First-principles data

| formula | symmetry | case | method | remark | average outward displacement of the defect's nearest neighbors [Å] | max. displacement of host atoms [Å] |
|---|---|---|---|---|---|---|
| Ga6Fe6Hf | Immm, #71 | neutral hafnium antisite on the iron site (site 2 of 2), 26-atom supercell | r²SCAN | - | 0.110 | 0.183 |
| FeGdSi | P4/nmm, #129 | neutral iron vacancy, 24-atom supercell | GGA-PBEsol | - | -0.096 | 0.120 |
| PdMoHf2 | Fm-3m, #225 | neutral palladium vacancy, 32-atom supercell | r²SCAN | - | -0.064 | 0.064 |
| Fe8Co | I4/mmm | neutral Fe vacancy (next to 8 Fe), 27-atom cell | r²SCAN | - | -0.100 | 0.100 |
| GaCuPd4As | P4/mmm, #123 | neutral gallium vacancy, 28-atom supercell | r²SCAN | - | -0.023 | 0.056 |
| V2HfP | Cmcm, #63 | neutral vanadium vacancy, 24-atom supercell | r²SCAN | - | -0.031 | 0.092 |
| ordered Hf0.75Zr0.25P | P3m1, #156 | neutral hafnium antisite on the zirconium site, 32-atom supercell | r²SCAN | - | -0.019 | 0.021 |
| Pd12Sc3Sb | P4/mmm, #123 | neutral palladium vacancy (site 1 of 5), 32-atom supercell | r²SCAN | - | -0.031 | 0.050 |
| ZrI4 | C2/c, #15 | neutral zirconium vacancy, 40-atom supercell | r²SCAN+D3(BJ) | - | -0.317 | 2.454 |
| VY2AsO8 | I-4m2, #119 | neutral yttrium vacancy (site 1 of 2), 36-atom supercell | r²SCAN | - | 0.122 | 0.147 |
| Sn3CoAg2Se8 | R-3m, #166 | neutral tin vacancy, 28-atom supercell | GGA-PBEsol | - | -0.156 | 0.427 |
| WNbO4 | I4_1md, #109 | neutral tungsten vacancy, 36-atom supercell | r²SCAN | - | 0.211 | 0.294 |
| RbCsHCl | R3m, #160 | neutral hydrogen vacancy, 28-atom supercell | r²SCAN | - | 0.129 | 0.140 |
| ZrCo6Si4 | P-6m2, #187 | neutral silicon vacancy (6-fold site), 33-atom supercell | r²SCAN | doubtful | -0.086 | 0.164 |
| ZnNb3 | Pm-3n, #223 | neutral zinc vacancy, 32-atom supercell | r²SCAN | - | 0.000 | 0.019 |
| WMo3Se6Te2 | Pm | neutral W-on-Te antisite (next to 2 Mo and 1 W), 24-atom cell | r²SCAN+rVV10 | - | -0.174 | 0.176 |
| BaCa2LaCu | P4/mmm | neutral Ba vacancy, 30-atom cell | GGA-PBEsol | - | -0.080 | 0.301 |
| Ni9Ge2As | P4/mmm, #123 | neutral germanium antisite on the nickel site (site 4 of 4), 48-atom supercell | r²SCAN | - | 0.028 | 0.194 |
| ZrCaF6 | Cmme, #67 | neutral calcium antisite on the zirconium site, 32-atom supercell | r²SCAN | doubtful: the cell's symmetry or starting geometry may have kept it from a lower structure | 0.182 | 0.348 |
| Pt6MnY | P4/mmm, #123 | neutral platinum vacancy (next to 2 Mn, 8 Pt and 2 Y), 32-atom supercell | GGA-PBEsol | - | -0.036 | 0.135 |
| ordered Zr0.25Ti1.75C | Pm, #6 | neutral carbon vacancy (site 1 of 3), 36-atom supercell | r²SCAN | - | 0.049 | 0.132 |
| SnCu3 | I4/mmm, #139 | neutral copper vacancy (site 1 of 2), 32-atom supercell | r²SCAN | - | -0.001 | 0.055 |
| Li2PbF6 | R3 | neutral F vacancy (site 2 of 2), 36-atom cell | HSE | - | 0.162 | 0.358 |
| Mo2W2SSe7 | P3m1, #156 | neutral selenium vacancy (site 1 of 7), 36-atom supercell | r²SCAN+D3(BJ) | - | -0.084 | 0.093 |